DFT results

At the r²SCAN level, tetragonal Hf₂CoCuSn₂ in #115 shows a G of 80 GPa and a Young's modulus E of 200 GPa. According to r²SCAN+rVV10, tetragonal ZnBeTe₂ in #122 (temperature: 300) has a largest eigenvalue of κ_lat (r2SCAN, phonon BTE, T = 300 K) of 17.21 W/(m·K), an average LTC at 300 K excluding isotope scattering, from r2SCAN Boltzmann transport calculations of 17.78 W/(m·K), a fractional four-phonon contribution to the inverse lifetime of heat-carrying phonons at 300 K from Boltzmann transport theory at the r2SCAN level of 9.4 %, a phonon MFP at 50% of cumulative κL at 300 K from the Boltzmann transport equation with r2SCAN of 205.1 nm, a phononic thermal conductivity κph parallel to the crystallographic a axis at 300 K from the BTE at the r2SCAN level of 17.21 W/(m·K) and a component of the lattice thermal conductivity tensor along b at 300 K (DFT-r2SCAN, BTE) of 17.21 W/(m·K). According to r²SCANh, monoclinic ordered PbZr₀.₇₅Ti₀.₂₅O₃ in #6 has a cell volume per atom of 14.1 A^3/atom. According to HSE06+D3, LuAgP2S6 in P-31c has a calculated direct band gap of 3.33 eV, a density ρ of 4.24 g/cc and a signed distance to the hull of all other phases (positive above) of -20 meV per atom. According to r²SCAN, tetragonal Mo₂TcSi in #131 has a G of 128 GPa and a Young's modulus E of 332 GPa. According to r²SCAN, TiMoC2 in I41/amd has a density ρ of 6.86 g/cc, a cohesive energy of the solid of 6.89 eV/atom and an electronic DOS g(EF) of 0.46 per eV per atom. At the PBEsol level, monoclinic BaSr₂Nb₄O₈Te in #11 shows a cell volume per atom of 15.7 A^3/atom. According to r²SCAN, orthorhombic KBaSr₂Ca₄Nb₈O₂₄ in #47 has an enthalpy of formation of -3.04 eV/atom.